Simulation summary

r2SCAN gives cubic CaPb3 [#221] (remark: doubtful) a density of states within about 0.2 eV of the Fermi level of 0.362 states/eV per atom and a mean Fermi velocity of 5.575 10⁵ m/s.
r²SCAN+rVV10 gives orthorhombic Au4In3Sn [#25] a density of states within about 0.2 eV of the Fermi level of 0.290 states/eV per atom.
PBEsol predicts that monoclinic TaCrP8 [#5] (+2% biaxial (001) strain at constant perpendicular cell length) has a density of states within about 0.2 eV of the Fermi level of 0.267 states/eV per atom, an energy relative to the unstrained cell of 14.24 meV/atom and a mean in-plane stress, positive in tension of 6.970 GPa.
PBE gives a two-dimensional crystal of MnGa2S4 (in-plane εxx = εyy = +1.5%) a density of states within about 0.2 eV of the Fermi level of 0.275 states/eV per atom, a spin polarisation near the Fermi level of 17.97 %, a largest spin moment on one atom of 3.911 μB, an energy relative to the unstrained cell of 2.577 meV/atom and a mean in-plane stress, positive in tension of 1.890 N/m.
PBEsol gives cubic W2MoCo [#225] (under uniaxial strain of +1.6% in the [111] direction) a density of states within about 0.2 eV of the Fermi level of 1.005 states/eV per atom, a spin polarisation near the Fermi level of -18.78 %, a largest spin moment on one atom of 1.135 μB, an energy relative to the unstrained cell of 3.734 meV/atom and a uniaxial stress, positive in tension of 5.151 GPa.
r2SCAN gives tetragonal TaNbGa6 [#123] (biaxially strained by +3% in the (001) plane) a density of states within about 0.2 eV of the Fermi level of 0.154 states/eV per atom, an energy relative to the unstrained cell of 26.27 meV/atom and a mean in-plane stress, positive in tension of 8.679 GPa.
RPBE gives orthorhombic TiPtSi4 [#38] a density of states within about 0.2 eV of the Fermi level of 0.510 states/eV per atom.
PBEsol gives orthorhombic PtNiS2 [#47] (biaxially strained by -1.5% in the (001) plane) a density of states within about 0.2 eV of the Fermi level of 0.202 states/eV per atom, an energy relative to the unstrained cell of 3.900 meV/atom and a mean in-plane stress, positive in tension of -2.368 GPa.
PBEsol predicts that Hf2ZrMoN4 [P4mm] has a density of states within about 0.2 eV of the Fermi level of 0.479 states/eV per atom.
r²SCAN+D3(BJ) gives trigonal Ag2AuSn [#156] (biaxially strained by +1% in the (0001) plane) (remark: doubtful) a density of states within about 0.2 eV of the Fermi level of 0.304 states/eV per atom.
WC predicts that tetragonal TiV2N3 [#139] (in the unit cell of TiNb2N3) has a density of states within about 0.2 eV of the Fermi level of 0.828 states/eV per atom.
r2SCAN gives orthorhombic SnGe [#53] a density of states within about 0.2 eV of the Fermi level of 0.069 states/eV per atom.